Calculations on Co3Fe2Ge in P-3m1 with DFT-r2SCAN yield a cell volume per atom of 11.6 Å³/atom. With DFT-HSE06, we obtain for a (11-20) slab of Al2Ga2N3P in R3m (slab thickness = 6.5 Å) a CBM depth below vacuum of 3.41 eV. With DD-RSH-CAM, we obtain for sodium substituting for barium in Ba3O9W2 in R-3c (substitution level 1/6) (remark: doubtful) a calculated largest spacing between adjacent energy levels near the Fermi level of 4.438 eV. With optB88-vdW, we obtain for the (11-20) surface of Hf2TaC2N in P3m1 (6.4 Å film) an average DOS within approximately ±0.2 eV of the Fermi level of 0.444 states/eV per atom. With DFT-r2SCAN, we obtain for titanium substituting for tantalum (site 1 of 2) in AlB10Ta4 in P6/mmm (dopant: Ti, 25%) an average DOS within approximately ±0.4 eV of the Fermi level of 0.199 states/eV per atom. With DFT-PBEsol, we obtain for the neutral nitrogen vacancy (site 2 of 3) in CN6Zr7 in C2/m (42-atom cell, μ_i = μ_i(pure element)) a formation energy E_f of 3.18 eV. With rev-vdW-DF2, we obtain for neutral aluminum on the silver site in AgAl2Cu2 in P4/mbm (40-atom cell, μ_i = μ_i(pure element)) (remark: doubtful: it includes the strain energy of another functional's geometry) a formation energy E_f of 0.39 eV. Calculations on the (001) surface of Rh2Si in Pnma (11.1 Å film) with DFT-HSE06 (remark: doubtful: it includes the strain energy of another functional's geometry) yield a surface energy per unit area of 2.32 J/m^2. With r2SCAN+D3(BJ), we obtain for the (100) surface of ScSbTe in I4/mmm (4.1 Å film) an IP of 5.12 eV. With r2SCAN+rVV10, we obtain for Cr2W in P63/mmc an average DOS within approximately ±0.4 eV of the Fermi level of 1.211 states/eV per atom. Calculations on S4Se2TiZr2 in Cm with rVV10 yield a ΔE_f of -1.48 eV atom⁻¹. Calculations on Al5Rh4Ti in P4/mmm with OFR2 yield an average DOS within approximately ±0.2 eV of the Fermi level of 0.338 states/eV per atom. With DFT-r2SCAN, we obtain for manganese substituting for hafnium in HfRh6Ti in P4/mmm (substitution level 1/4) an average DOS within approximately ±0.4 eV of the Fermi level of 0.857 states/eV per atom and a degree of spin polarisation around E_F of 3.97 %. With PBEsol+U, we obtain for K substituting for Cs (10-fold site) in Cs3MnF7 in P4/mbm (1 in 12) a net magnetic moment of the simulation cell (spin only) of 12 μ_B and a maximum site-projected spin moment of 2.869 μ_B. With DFT-PBEsol, we obtain for the neutral gallium vacancy (site 2 of 2) in GaMg3 in R-3m (supercell of 32 atoms) an average DOS within approximately ±0.4 eV of the Fermi level of 0.380 states/eV per atom. With DFT-PBEsol, we obtain for AlRh5Ta2 in P4/mmm (two solute atoms far from each other) an average DOS within approximately ±0.4 eV of the Fermi level of 0.359 states/eV per atom and an energy of the pair relative to the two isolated defects of 0.784 eV. Calculations on tantalum substituting for copper in Ba2CuO3 in Immm (substitution level 1/5) with r2SCAN+rVV10+SOC (remark: doubtful: it includes the strain energy of another functional's geometry) yield a substitution energy of -3.80 eV. Calculations on IrNiCu4Ag in Cm with DFT-r2SCAN yield a ΔE_f of 0.17 eV atom⁻¹. With DFT-HSE06, we obtain for O3SiSr in Pna21 a calculated bandgap of 6.04 eV. Calculations on a neutral S vacancy (site 4 of 10) in NbTi2Mo2S10 in Cm (30-atom cell) with vdW-DF-cx yield an average DOS within approximately ±0.4 eV of the Fermi level of 0.475 states/eV per atom. Calculations on Mn3Ni2 in P4/mmm with PET-OMat-S (machine-learned potential) yield a compression modulus of 127 GPa. With SevenNet-l3i5 (machine-learned potential), we obtain for Au2HfZr3 in P4mm a VRH shear modulus G of 30.74 GPa, an E_VRH of 85.23 GPa, a C11 of 160.1 GPa, a C12 of 99.80 GPa, a C13 of 114.2 GPa and a C33 of 151.1 GPa. Calculations on As4Cd5Cs2P2Zn3 in Fmm2 with SevenNet-l3i5 (machine-learned potential) yield a cell volume per atom of 26.4 Å³/atom. Calculations on InTi2 in Cmcm with DFT (LDA) yield an average DOS within approximately ±0.4 eV of the Fermi level of 1.155 states/eV per atom. With DFT-r2SCAN, we obtain for As2Ga7N2P3 in P1 a calculated largest spacing between adjacent energy levels near the Fermi level of 0.259 eV and a calculated energy gap between occupied and unoccupied states of 0.259 eV. With DFT-PBEsol, we obtain for AsGaIn5PSb4 in Cm a cell volume per atom of 30.8 Å³/atom. With DFT-HSE06, we obtain for nickel substituting for palladium in As2PdY2 in P63mc (substitution level 1/8) a substitution energy of 0.49 eV. Calculations on arsenic substituting for selenium (next to 1 Be) in BeMgSe2 in Cm (substitution level 1/24) with DFT-HSE06 yield a calculated largest spacing between adjacent energy levels near the Fermi level of 1.786 eV, a calculated energy gap between occupied and unoccupied states of 1.223 eV, a net magnetic moment of the simulation cell (spin only) of 1 μ_B and a maximum site-projected spin moment of 0.302 μ_B. With r2SCANh+SOC, we obtain for BeHg6Te7 in R3 (remark: doubtful: the k-mesh, or the interpolation on it, may be too coarse) a calculated largest spacing between adjacent energy levels near the Fermi level of 0.348 eV and a calculated energy gap between occupied and unoccupied states of 0.348 eV. Calculations on a (1 0 0) slab of RhRu5 in C2/m (slab thickness = 14.1 Å) with TM (remark: doubtful: it includes the strain energy of another functional's geometry) yield a surface energy per unit area of 3.62 J/m^2. Calculations on a (0 1 0) slab of GeSc3Te2 in C2/c (slab thickness = 12.0 Å) with DFT-HSE06 yield a calculated bandgap of 0.00 eV. With DFT-r2SCAN, we obtain for AgCaF3 in R3c a cell volume per atom of 15.5 Å³/atom.